Q: What does DFT (LDA) give for Ge on the Ga site in GaAl5As6 [P-4m2, tetragonal] (on 1 of 4 sublattice sites) (remark: doubtful)?
A: The net μ_spin per cell is 0.000 μ_B and the maximum site-projected spin moment is 0.000 μ_B.

Q: What does MS0 give for N substituting for O (site 3 of 4) in Li2CrO4 [R-3] (1 in 24)?
A: The net μ_spin per cell is 1 μ_B and the maximum site-projected spin moment is 0.514 μ_B.

Q: What does r2SCAN+D3(BJ)-ATM give for Ag substituting for Al in AlN [Fm-3m] (1 in 27)?
A: The net μ_spin per cell is 2 μ_B and the maximum site-projected spin moment is 0.666 μ_B.

Task: estimate the DFT-r2SCAN result for Cu on the Ga site in GaN (on 1 of 18 sublattice sites).
Answer: net μ_spin per cell 2 μ_B and maximum site-projected spin moment 0.727 μ_B

Task: estimate the DFT-HSE06 result for Si on the N site (site 2 of 6) in In2GaAl3N6 [Pm, monoclinic] (dopant: Si, 8.33%) (remark: doubtful).
Answer: net μ_spin per cell 0.000 μ_B and maximum site-projected spin moment 0.000 μ_B

Q: What does WC give for Rh on the Cu site in 2H-CuAlO2 [P6_3/mmc, hexagonal] (dopant: Rh, 25%) (remark: doubtful)?
A: The net μ_spin per cell is 0.205 μ_B and the maximum site-projected spin moment is 0.177 μ_B.

Task: estimate the MN15 result for In on the Hg site in CuHgF5 [P-1, triclinic] (on 1 of 4 sublattice sites).
Answer: net μ_spin per cell 1 μ_B and maximum site-projected spin moment 1.129 μ_B

Task: estimate the DFT-r2SCAN result for Eu substituting for Ba in 2H-BaNiO3 [P63/mmc] (1 in 6).
Answer: net μ_spin per cell 7 μ_B and maximum site-projected spin moment 6.549 μ_B

Q: What does DFT-PBEsol give for S substituting for Cl (site 2 of 2) in LiAgPb2Cl6 [R3] (1 in 18)?
A: The net μ_spin per cell is 1 μ_B and the maximum site-projected spin moment is 0.277 μ_B.

Task: estimate the DFT-PBEsol result for Ce on the Ca site in CaAl2O4 [P2_1/m, monoclinic] (on 1 of 4 sublattice sites).
Answer: net μ_spin per cell 2 μ_B and maximum site-projected spin moment 1.107 μ_B

Q: What does DFT-PBEsol give for a neutral Ru monovacancy in RuRhCo [I4mm, tetragonal] (27 atoms/cell) (remark: doubtful)?
A: The net μ_spin per cell is 10.31 μ_B.

Q: What does DFT-HSE06 give for Sr on the Rb site (next to 3 Bi and 6 K) in Rb2K4SbBi [P-6m2, hexagonal] (dopant: Sr, 12.5%) (remark: doubtful)?
A: The net μ_spin per cell is 1 μ_B.